DFT results

When KNa2Mn3As3 [P4/nmm] is calculated with r2SCAN, the net magnetic moment μ is 0.00 μ_B/atom.
We ran r²SCAN+rVV10 on molybdenum oxytetrachloride [P-1] and found that its net magnetic moment μ is 0.00 μ_B/atom.